Computed values

* Sc7Ru2Te2 (space group Imm2, no. 44): time-dependent r2SCAN position of the main maximum of −Im(1/ε) in TD-DFT 16.0 eV
* Mn2FeGe (space group F-43m, no. 216): time-dependent r2SCAN position of the main maximum of −Im(1/ε) in TD-DFT 21.0 eV
* FeB-type YPt (space group Pnma): time-dependent r2SCAN position of the main maximum of −Im(1/ε) in TD-DFT 14.1 eV
* Co(C6H6O2N4S)2(NO3)2 (space group P-1): time-dependent r2SCAN position of the main maximum of −Im(1/ε) in TD-DFT 23.5 eV
* manganese disilicide (space group P4/mmm, no. 123): time-dependent r2SCAN position of the main maximum of −Im(1/ε) in TD-DFT 21.1 eV
* FeCoB (space group Fmmm, no. 69): time-dependent r2SCAN position of the main maximum of −Im(1/ε) in TD-DFT 25.2 eV
* SrZnMoF7 (space group P21/c, no. 14): time-dependent r2SCAN position of the main maximum of −Im(1/ε) in TD-DFT 30.0 eV
* VP2 (space group C2/m): time-dependent r2SCAN position of the main maximum of −Im(1/ε) in TD-DFT 22.0 eV
* Mn4PdS8 (space group C2/m): time-dependent r2SCAN position of the main maximum of −Im(1/ε) in TD-DFT 22.2 eV
* LuMnSi (space group Pnma, no. 62): time-dependent r2SCAN position of the main maximum of −Im(1/ε) in TD-DFT 17.4 eV
* Ca3ZnO (space group Pm-3m, no. 221): time-dependent r2SCAN position of the main maximum of −Im(1/ε) in TD-DFT 11.8 eV
* VFe (space group Pm-3m): time-dependent r2SCAN position of the main maximum of −Im(1/ε) in TD-DFT 23.7 eV
* ZrMnSi2 (space group Immm, no. 71): time-dependent r2SCAN position of the main maximum of −Im(1/ε) in TD-DFT 19.6 eV
* Ca2Ir3O8 (space group R-3m, no. 166): time-dependent r2SCAN position of the main maximum of −Im(1/ε) in TD-DFT 36.7 eV
* Rh (space group Pm-3m): time-dependent r2SCAN position of the main maximum of −Im(1/ε) in TD-DFT 29.8 eV
* NbRhSb (space group Pnma, no. 62): time-dependent r2SCAN position of the main maximum of −Im(1/ε) in TD-DFT 21.1 eV
* MgIrBr6 (space group C2, no. 5): time-dependent r2SCAN position of the main maximum of −Im(1/ε) in TD-DFT 20.7 eV
* W2AlB2 (space group Cmmm, no. 65): time-dependent r2SCAN position of the main maximum of −Im(1/ε) in TD-DFT 24.0 eV
* Y2NpS3 (space group I4/mmm, no. 139): time-dependent r2SCAN position of the main maximum of −Im(1/ε) in TD-DFT 18.3 eV
* NaMg2Al6VSi6O19(BO3)3(OH)3 (space group Cm): time-dependent r2SCAN position of the main maximum of −Im(1/ε) in TD-DFT 25.0 eV
* α-Zr (space group P63/mmc): time-dependent r2SCAN position of the main maximum of −Im(1/ε) in TD-DFT 17.0 eV
* rock-salt SrS (space group Fm-3m): time-dependent r2SCAN position of the main maximum of −Im(1/ε) in TD-DFT 13.3 eV
* TiMoN2 (space group P63/mmc, no. 194): time-dependent r2SCAN position of the main maximum of −Im(1/ε) in TD-DFT 26.8 eV
* Ca2GdRuO6 (space group P21/c, no. 14): time-dependent r2SCAN position of the main maximum of −Im(1/ε) in TD-DFT 36.7 eV
* TiAuAl (space group P63/mmc, no. 194): time-dependent r2SCAN position of the main maximum of −Im(1/ε) in TD-DFT 18.5 eV
* Zn3SeS2 (space group Cc, no. 9): time-dependent r2SCAN position of the main maximum of −Im(1/ε) in TD-DFT 17.2 eV
* calcium manganese oxide (space group Pnma, no. 62): time-dependent r2SCAN position of the main maximum of −Im(1/ε) in TD-DFT 35.7 eV
* Ca2HoMoO6 (space group P21/c, no. 14): time-dependent r2SCAN position of the main maximum of −Im(1/ε) in TD-DFT 37.6 eV
* magnesium manganese orthosilicate (space group Imma, no. 74): time-dependent r2SCAN position of the main maximum of −Im(1/ε) in TD-DFT 24.0 eV
* orthorhombic CZSiS: time-dependent LDA position of the main maximum of −Im(1/ε) in TD-DFT 19.4 eV
* ordered CuAlSe0.5S1.5 (space group C2, no. 5): time-dependent r2SCAN position of the main maximum of −Im(1/ε) in TD-DFT 18.8 eV
* ScIr2B2 (space group I4/mmm, no. 139): time-dependent r2SCAN position of the main maximum of −Im(1/ε) in TD-DFT 25.1 eV